Simulation summary

[PBEsol] orthorhombic MnAs (manganese arsenide) (space group Pnma): electronic DOS in a window of about ±0.4 eV centered on the Fermi energy = 0.645 states/eV per atom, spin polarization around the Fermi energy = -41.89 %, maximum site-projected spin moment = 1.706 Bohr magnetons [experimental value: MnAs (NiAs type, P63/mmc): ordered moment = 2.7 μB (powder, for Mn, 293 K, magnetic form factor extrapolated to zero scattering vector, neutron diffraction)]
[PBEsol] orthorhombic ordered Hf0.5Zr0.5VRe (space group Pmma), 2/2 superlattice: cell volume per atom = 16.4 Å3/atom
[SevenNet-l3i5+D3(BJ) (machine-learned potential)] monoclinic ScGaInN3 (scandium gallium indium nitride) (space group Pc), 2/2 superlattice: Voigt–Reuss–Hill shear modulus = 52.52 GPa, polycrystalline Young's modulus (Hill) = 141.0 GPa
[PBE] AlBN2 (space group P3m1) (remark: doubtful: it includes the strain energy of another functional's geometry): formation energy per atom = -1.11 eV/atom
[PBEsol] wurtzite AlAs (space group P63mc): reciprocal of the direction-averaged inverse hole effective mass = 0.285 m_e
[r2SCAN] trigonal intermetallic NiCuIn (space group P3m1) (remark: doubtful: it includes the strain energy of another functional's geometry): formation energy per atom = 0.27 eV/atom
[PBEsol] monoclinic Ag2Cu2NiPdSn2 (space group Pm), 1/1 superlattice: mass density = 10.11 g/cc, mean nearest-neighbor separation = 2.690 Å, unit cell dimension a = 4.998 Å, lattice parameter b = 4.452 Å, lattice parameter c = 5.505 Å, lattice parameter β (conventional cell) = 91.32 °
[PET-OMat-S (machine-learned potential)] hexagonal ordered Hg0.5Zn0.5S (space group P6_3mc): compression modulus = 58 GPa